DFT results

tetragonal Sc5ZrZn4 (100) surface (No. 123), terminated by Zn (out of ZrZn4) over 5 Sc | r2SCAN meta-GGA | work function φ 3.59 eV
Ta3Sb (Pm-3n), (110) surface, ending in Ta over Ta and Ta | r2SCAN meta-GGA | work function φ 3.55 eV
hexagonal BaPtSb (10-10) surface (No. 187), terminated by half a plane of Ba over Sb | r2SCAN+rVV10 | work function φ 2.71 eV
orthorhombic SrCaPd2Zn (101) surface (No. 44), terminated by half a plane of Zn over Sr | r2SCAN meta-GGA | work function φ 2.56 eV
tetragonal LaCr2Si2C (101) surface (No. 123), terminated by Si over LaCr | r2SCAN meta-GGA | work function φ 3.93 eV
tetragonal Ti15TaO32 (001) surface (No. 115), terminated by 4 O over Ti3Ta | r2SCAN+U | work function φ 3.54 eV
rhombohedral Ni3(O2)4 (11-20) surface (No. 148), terminated by O over Ni2O2 | r2SCAN meta-GGA | work function φ 5.18 eV
tetragonal PdGa5 (110) surface (No. 140), terminated by 2 Ga over Ga | r2SCAN meta-GGA | work function φ 4.31 eV